formula; system; theory; remark; lattice thermal conductivity at 300 K with a boundary scattering length of 20 nm [W/mK]; lattice thermal conductivity at 300 K with a boundary scattering length of 100 nm [W/mK]; lattice thermal conductivity at 300 K with a boundary scattering length of 1000 nm [W/mK]
zinc-blende GaP; Ge atom occupying a P lattice site (GeP), N_defect = 1e20 cm^-3, charge state -1, free-carrier scattering omitted; r²SCAN + T-matrix and Boltzmann transport; "this method missed its lab check on dopants that give free carriers; the defect's scattering is probably a little low"; 6.92; 16.2; 35.2